C2 K2 Pt1 (space group P-3m1, no. 164), [11-20] axis strained by +3%, remaining dimensions unchanged | PET-OMat-S (machine-learned potential) | energy relative to the unstrained cell: 2.651 meV/atom | uniaxial stress, positive in tension: 1.125 GPa
Al1 As5 Ga4 (space group Cm, no. 8), [010] axis strained by +2%, remaining dimensions unchanged | GGA-PBE | energy relative to the unstrained cell: 3.568 meV/atom | uniaxial stress, positive in tension: 2.353 GPa
BiF3 (space group Pnma), -1% biaxial strain in the (001) plane | PET-OMAD-S+D3(BJ) (machine-learned potential) | energy relative to the unstrained cell: 1.058 meV/atom | mean in-plane stress, positive in tension: -1.220 GPa
Co2 Ni1 Ru1 Si8 (space group P2/m, no. 10), (100) plane strained biaxially by -3.6%, remaining dimensions unchanged | SevenNet-l3i5 (machine-learned potential) | energy relative to the unstrained cell: 41.17 meV/atom | mean in-plane stress, positive in tension: -14.68 GPa
PdAuSn8 (space group C222), -1% biaxial strain in the (001) plane | GGA-PBE (remark: doubtful) | energy relative to the unstrained cell: 1.810 meV/atom
Mg1 Se2 Zn1 (space group P63mc, no. 186), (0001) plane strained biaxially by +3.6%, remaining dimensions unchanged | PET-OMat-S+D3(BJ) (machine-learned potential) | energy relative to the unstrained cell: 22.95 meV/atom | mean in-plane stress, positive in tension: 3.884 GPa
O4 Si1 Sn1 (space group Pc, no. 7), biaxial ε∥ = -2%, (001) plane | rigid-ion Morse (force field) (remark: doubtful: it relaxed to a cell whose proportions differ from the given one's by over 8%) | energy relative to the unstrained cell: 9.467 meV/atom | mean in-plane stress, positive in tension: -4.171 GPa
Hf2 O8 Ti1 Zr1 (space group P-42m, no. 111), biaxial ε∥ = +1.5%, (001) plane | GGA-PBEsol (remark: doubtful) | energy relative to the unstrained cell: 6.418 meV/atom
InGa3S4 (space group P3m1), -1.5% uniaxial strain along [1-100] | MACE-MPA-0+D3(BJ) (machine-learned potential) | energy relative to the unstrained cell: 1.451 meV/atom | uniaxial stress, positive in tension: -1.367 GPa
AlTaO4 (space group C2/m), +1.5% uniaxial strain along [010] | PET-MAD-S 1.6 (machine-learned potential) | energy relative to the unstrained cell: 2.382 meV/atom | uniaxial stress, positive in tension: 4.358 GPa
Br1 N4 Si1 Y3 (space group P-43m, no. 215), under +4.5% shear between [110] and [001] | GGA-PBE | energy relative to the unstrained cell: 5.177 meV/atom | shear stress: 2.269 GPa
Pb1 Se1 Sn1 Te1 (space group P4/mmm, no. 123), ε_[001] = +3%, uniaxial | r²SCAN | energy relative to the unstrained cell: 9.503 meV/atom | uniaxial stress, positive in tension: 3.081 GPa